DFT results

When monoclinic Br6CsIn2Rb3 in C2/m is calculated with r2SCAN+rVV10, the electrons per atom (filled shells, Cs 5p) is 6.0, the band centre from the valence band top (filled shells, Cs 5p) is -7.32 eV, the electrons per atom (filled shells, Rb 4p) is 6.0, the band centre from the valence band top (filled shells, Rb 4p) is -9.94 eV, the electrons per atom (filled shells, In 5s) is 1.9 and the band centre from the valence band top (filled shells, In 5s) is -2.14 eV.